DFT results

compound, space group, method, result
CeHf₃O₈, P1̄, derived from r²SCAN and from the RPA on formation and cohesion (on r²SCAN's orbitals), ΔEf(RPA) − ΔEf(DFT) 0.039 eV per atom
ThNiGe₃, P2/m, the RPA on the volume (on r²SCAN's orbitals), equilibrium volume V0 within the random phase approximation (RPA) 18.68 Å³ per atom